Simulation summary

With r²SCAN+rVV10, we obtain for La4SbTe3 (I4/mmm) a perceptual lightness L* of 54, a CIELAB a* (+ red, − green) of 3, a colour coordinate b* of -5 and a CIELAB chroma of 6.